Computed values

Ca$_2$Sn$_3$O$_8$ (C2/m, #12), at p = 15 GPa by GGA-PBEsol => atomic volume 12.5 A^3/atom
Li2Mg2AlGaO6 (C2) by HSE => mass per unit volume 4.133 g cm⁻³, average distance from each atom to its closest neighbor 1.969 Å, a-axis lattice constant 4.951 Å, unit-cell parameter b 8.836 Å, lattice parameter c 4.950 Å, lattice parameter β (conventional cell) 108.7 °